DFT results

Rh3Cu5 in R-3m, neutral nitrogen at an interstitial site, 32-atom cell, Rh-rich growth conditions
functional: vdW-DF-C09
remark: doubtful: it includes the strain energy of another functional's geometry
E_form: -0.04 eV

CuIn2AsTe2 in I-4m2, neutral arsenic vacancy defect, 30 atoms per supercell, pure elements as reference
functional: DFT-r2SCAN
E_form: 2.67 eV

Zr3AlO in Cmcm, neutral Al interstitial, 30-atom cell, from the pure elements
functional: DFT-HSE06
remark: doubtful: it includes the strain energy of another functional's geometry
E_form: 3.54 eV

La12Y3In in P4/mmm, neutral In interstitial, 32-atom cell, from the pure elements
functional: DFT-HSE06
remark: doubtful: it includes the strain energy of another functional's geometry
E_form: 0.24 eV

Ga5Al7 in C2/m, neutral Al vacancy (next to 6 Al and 6 Ga), 36-atom cell, Al-rich
functional: DFT-PBEsol
E_form: 0.37 eV

Ca6RhPt in P-31c, neutral Pt-on-Rh antisite, 32-atom cell, from the pure elements
functional: r²SCAN+SOC
remark: doubtful: it includes the strain energy of another functional's geometry
E_form: -1.22 eV

ordered Cd0.75Zn0.25Se in Amm2, neutral zinc vacancy defect, 32 atoms per supercell, pure elements as reference
functional: r²SCAN+D4
E_form: 3.76 eV

clinopyroxene cobalt metagermanate, neutral oxygen vacancy defect (site 2 of 3), 40 atoms per supercell, pure elements as reference
functional: DFT-r2SCAN
E_form: 3.60 eV

HfTi2C3 in I4/mmm, neutral hafnium vacancy defect, 30 atoms per supercell, pure elements as reference
functional: mBEEF
remark: doubtful: it includes the strain energy of another functional's geometry
E_form: 9.32 eV

Fe7Rh in R-3m, neutral iron vacancy defect (next to 11 Fe and 3 Rh), 32-atom cell, Fe-rich growth conditions
functional: DFT-PBEsol
E_form: 2.19 eV

LaRhGa6 in P4/mmm, neutral Rh vacancy, 32-atom cell, from the pure elements
functional: r²SCAN+SOC
remark: doubtful: it includes the strain energy of another functional's geometry
E_form: 2.57 eV

Mg3InAlN4 in Cc, neutral N vacancy (next to 2 Al and 3 Mg), 36-atom cell, from the pure elements
functional: DFT-r2SCAN
E_form: 4.93 eV

CdHgZnSe3 in P3m1, neutral antisite selenium on the mercury sublattice (site 1 of 2), 36 atoms per supercell, pure elements as reference
functional: PET-MAD-S 1.6 (machine-learned potential)
E_form: 1.71 eV

Zr5Si3N in P-31m, neutral nitrogen vacancy defect, 54 atoms per supercell, pure elements as reference
functional: r²SCAN+SOC
remark: doubtful: it includes the strain energy of another functional's geometry
E_form: 3.22 eV

TlGeVCl6 in P312, neutral Li interstitial, 27-atom cell, from the pure elements
functional: DFT-HSE06
remark: doubtful: it includes the strain energy of another functional's geometry
E_form: -1.99 eV

ordered GaP0.375As0.625 in Cm, neutral antisite phosphorus on the arsenic sublattice (site 2 of 5), 32 atoms per supercell, pure elements as reference
functional: DFT-HSE06
remark: doubtful: it includes the strain energy of another functional's geometry
E_form: -0.12 eV